Compound, Case, Theory, Remark, Result
gas-phase dissociation Hacac → CH3C(OH)CHCO + CH3, parent molecule: acetylacetone (enol), PBE0-D3(BJ)//ωB97X-D3(BJ), not checked against measurements, D_0 3.75 eV
amorphous In-Ga-Zn oxide (In:Ga:Zn = 2:1:2), "O atom (bonded to 2 In, 1 Ga and 1 Zn; 3.30 Å from the defect) at interstitial H (charge -1; as a hydroxyl; nearest metals Ga at 2.3 Å, In at 2.4 Å, In at 2.6 Å, Zn at 2.7 Å and In at 2.9 Å)", HSE06 on r2SCAN geometries, "such values missed their lab check; a learned potential made the glass; metals trap two of the electrons, and in HSE06 such forms are almost never as stable as charge +1", ¹⁷O quadrupole coupling constant (C_Q) -2.02 MHz
the gas-phase reaction ZnMe(Me-amd) → Zn(Me-amd) + Me, "Me-amd: N,N'-dimethylacetamidinato", PBE0-D3(BJ), -, length of the Zn-C bond to the dissociating ligand before dissociation 1.934 angstrom; total WMBO to the leaving ligand 0.62; inverse compliance constant of the breaking bond 224 N/m; atoms-in-molecules (AIM) charge on the leaving ligand in the reactant -0.40 e; vertical electronic dissociation energy (unrelaxed fragments) 348 kJ mol⁻¹
amorphous phase of In-Ga-Zn-O with 1:3:2 cation stoichiometry, "Ga atom (bonded to 4 O; 3.67 Å from the defect) at an O vacancy holding one H (charge +1; as H on metal; the missing O was bonded to 2 In, 1 Ga and 1 Zn; nearest metals In at 2.1 Å, In at 2.2 Å, Ga at 2.2 Å, Zn at 2.6 Å and Zn at 3.6 Å)", DFT (r2SCAN), "not checked against measurements; a learned potential made the glass; without the cell's charged background, about 0.2 eV higher per unit of positive charge; with the core hole its sign may differ", initial-state Ga 1s core-level binding energy shift relative to the Ga average in the defect-free film 0.26 eV; initial-state Ga 1s core-level shift (CLS) from the same atom's binding energy in the pristine structure 0.08 eV
gas-phase reaction MoCl5 + Si(OCH3)(OSiH3)3 → Mo(OSi(OSiH3)3)Cl4 + CH3Cl, second reactant: a molecular model of a methoxy group; surface modeled: silica, ωB97X-D3(BJ), -, "bond length r(Mo–Cl) (reactant 1, reacting bond) 2.28 angstrom; Mo–Cl Mayer bond order in the first reactant (reacting bond) 1.13; q_Hirshfeld(Mo) in the first reactant 0.65 e; second reactant's reacting C–O bond length 1.42 angstrom; Mayer bond order of the second reactant's reacting carbon–oxygen bond 0.87; C Hirshfeld charge (reactant 2) -0.02 e"
a free-standing (112) film of 8 cation layers cut from tetragonal (P42/nmc) Hf0.5Zr0.5O2, "indexed on a 3.6 × 3.6 × 5.2 Å cell, Hf and Zr in alternate planes, with 5 H2O taken up on each face per 37 Å² cell", one-shot HSE06 on r2SCAN+rVV10 orbitals and geometries, not checked against measurements, E_rel of the parent crystal (reference: bulk monoclinic P21/c) 125.9 meV per cation
InGaZnO4 in the amorphous state, "O atom (bonded to 1 Ga and 2 Zn; 3.29 Å from the defect) at interstitial H (charge -1; as a hydroxyl; nearest metals Zn at 2.4 Å, Zn at 2.4 Å, Zn at 2.4 Å, Zn at 2.9 Å and Zn at 3.0 Å)", HSE06 on r2SCAN geometries, "such values missed their lab check; a learned potential made the glass; metals trap two of the electrons, and in HSE06 such forms are almost never as stable as charge +1; includes a lasting rearrangement of the glass; the sign means little, as η is near 1", ¹⁷O quadrupole coupling constant (C_Q) 4.82 MHz
isolated Ta adatom on clean m-HfO2(-111), unreacted with the surface, r2SCAN+rVV10, this method missed its lab check; rests on an intact structure that is metastable against reacting with the surface, E_b = E_slab + E_atom − E_slab+atom 3.57 eV
HI_ads → H_ads + I_ads on the (110) surface of tungsten, -, rev-vdW-DF2, the saddle is mainly another motion than the bond's breaking, breaking I-H bond distance at the TS 1.75 angstrom; magnitude of the TS imaginary frequency with the slab atoms held fixed 148 1/cm; net adsorbate charge at the transition state from Bader analysis -0.07 e; ZPE correction to the forward barrier -0.03 eV
gaseous ZrCl, -, PBE0-D3(BJ), spin-orbit coupling is treated only roughly; a ground state's spin is unsure, Zr-L bond length (L bound through Cl) 2.345 angstrom; intrinsic atomic orbital charge on the central Zr 0.41 e; Bader charge of the central Zr atom 0.69 e
the reaction cyclo[C(O)CH2CHCHCHCHCH2CH]* → cyclo[C(O)CH2CHCHCHCHCHCH]* + H* on Cu(111), -, optB88-vdW//rev-vdW-DF2, the same calculation in rev-vdW-DF2 missed its lab check, forward activation barrier from the adsorbed reactant 0.97 eV
clean ruthenium (0001) surface, "inhibitor layer of trimethylamine (bound by NMe3 → C3H8N* + ½ H2), A = 1.57 nm² per cell", r2SCAN+rVV10, this method missed its lab check on layers' densities and losses, "coverage at saturation, defined by site exhaustion or by further molecules gaining over 1.1 eV less than the first 3.2 molecules per nm²"